Formula; Space group; System; experimental value; Theory; Result
aluminum(III) oxide; R-3; -; -; PBE; energy relative to the R-3c structure 64.23 meV/atom
Cd4S3Se; C2/m; ε_biax = -1.5% in the (001) plane, all other strains zero; -; r2SCAN; calculated band gap 0.28 eV
FeNiPdPt; P4/mmm; +1.2% equibiaxial strain in (001); -; EAM (force field); volume 13.1 Å³ per atom
CdCu2O4Sn; P-3m1; -; -; LDA; "spin polarisation near the Fermi level -23.38 %; largest spin moment on one atom 0.142 μB"
cubic LaAlO3; Pm-3m; -; -; SevenNet-l3i5+D3(BJ) (machine-learned potential); energy relative to the Imma structure 5.03 meV/atom
C4Si5Sn; R3m; under 15 GPa pressure; -; GFN1-xTB (tight binding); volume 12.0 Å³ per atom
N7Sc6Y; C2/m; -2% equibiaxial strain in (010); -; MACE-MPA-0+D3(BJ) (machine-learned potential); volume 11.3 Å³ per atom
AgBr2Rb; P-3m1; -; -; SevenNet-l3i5 (machine-learned potential); "elastic constant C11 25.88 GPa; elastic constant C12 18.90 GPa; elastic constant C13 16.50 GPa; elastic constant C33 38.88 GPa; elastic constant C44 -2.49 GPa"
Cu2WS4; -; sheet, +1% uniaxial strain in its plane, at right angles to a shortest lattice vector; -; PBEsol; electron affinity 4.12 eV
beta-quartz germanium(IV) oxide; P6222; -; GeO2 (phase not stated): formation enthalpy -580 kJ/mol, or -2.004 eV/atom (298 K); r2SCAN; formation energy -1.71 eV per atom
CsFe2K7O6; C2/m; -; -; PBE+U; volume 22.9 Å³ per atom
Mg2O6SiSn; R3; -; -; SevenNet-0 (machine-learned potential); "shear modulus (Hill average) 78.86 GPa; Young's modulus (Hill average) 202.8 GPa; elastic constant C11 319.6 GPa; elastic constant C12 136.8 GPa; elastic constant C13 76.01 GPa; elastic constant C33 237.6 GPa"
Co2NiSi6; Immm; +0.5% uniaxial strain parallel to [001]; -; PBEsol; volume 12.6 Å³ per atom
AlIn2O6Sc; P4/mmm; -; -; MACE-MPA-0 (machine-learned potential); volume 11.9 Å³ per atom
Cd2O6SnTi; R3; +1.6% equibiaxial strain in (0001); -; HSEsol; calculated smallest direct gap 3.687 eV
bismuth orthoniobate; P-4m2; -; -; MACE-MPA-0+D3(BJ) (machine-learned potential); lowest optical phonon at the zone centre (negative if imaginary) -125.8 cm⁻¹